1. amorphous InGaZnO4 of low density (4.75 g/cm³), O atom (neighbours Ga at 1.81 Å (which has 3 O), Zn at 1.94 Å (4 O), In at 2.13 Å (5 O); 3.21 Å from the defect) at an O vacancy holding two H (charge +1; as H2; the missing O was bonded to 2 In, 1 Ga and 1 Zn; nearest metals Zn at 2.2 Å, Ga at 2.3 Å, In at 2.6 Å, In at 2.6 Å and Ga at 3.2 Å): r2SCAN meta-GGA (remark: not checked against measurements; a learned potential made the glass; this form is never the stable one in HSE06) isotropic ¹⁷O hyperfine constant a_iso -28.8 MHz, ¹⁷O hyperfine principal value (smallest in magnitude) -20.1 MHz, ¹⁷O hyperfine coupling A_yy (intermediate-magnitude principal value) -20.3 MHz, principal value of A(¹⁷O) with the largest magnitude -46.2 MHz